DFT results

Cs2K2PdTe2Cl2 (Pbam) | DD-r2SCANH with spin-orbit coupling | minimum direct energy gap less the fundamental gap with the dielectric-dependent hybrid DD-r²SCANH: 0.72 eV
Mg₃YCa₃LiSeS₇ (Pm) | DD-r2SCANH with spin-orbit coupling | minimum direct energy gap less the fundamental gap with the dielectric-dependent hybrid DD-r²SCANH: 0.00 eV
cadmoindite (In₂CdS₄) | DD-r2SCANH with spin-orbit coupling | minimum direct energy gap less the fundamental gap with the dielectric-dependent hybrid DD-r²SCANH: 0.12 eV
V₂MgO₆ (C2/m) | DD-r2SCANH | minimum direct energy gap less the fundamental gap with the dielectric-dependent hybrid DD-r²SCANH: 0.14 eV
Sr₂BaGe₃O₉ (P1̄) | DD-r2SCANH with spin-orbit coupling | minimum direct energy gap less the fundamental gap with the dielectric-dependent hybrid DD-r²SCANH: 0.00 eV
Cu₂Cs₃Cl₅ (Pnma) | DD-r2SCANH with spin-orbit coupling | minimum direct energy gap less the fundamental gap with the dielectric-dependent hybrid DD-r²SCANH: 0.00 eV
CO₂TeF₆ (R3̄) | DD-r2SCANH with spin-orbit coupling | minimum direct energy gap less the fundamental gap with the dielectric-dependent hybrid DD-r²SCANH: 0.03 eV
GaTlF₄ (I4/mcm) | DD-r2SCANH with spin-orbit coupling | minimum direct energy gap less the fundamental gap with the dielectric-dependent hybrid DD-r²SCANH: 0.00 eV
KUVO6 (P21/c) | DD-r2SCANH with spin-orbit coupling | minimum direct energy gap less the fundamental gap with the dielectric-dependent hybrid DD-r²SCANH: 0.00 eV